rev-vdW-DF2 predicts that the surface reaction CHCHCHCHCCHC(ads) + O(ads) → CHCCHCHCCHC(ads) + OH(ads) on Ru(101̄1) has a length of the breaking C-H bond in the transition state of 1.48 Å, a TS H···O distance (bond formation) of 1.22 Å, a ν‡ (magnitude of the imaginary frequency, fixed slab) of 1568 cm^-1, a net QTAIM charge on the adsorbate in the transition state of -2.02 e and a ZPE(TS) − ZPE(reactant state) of -0.16 eV.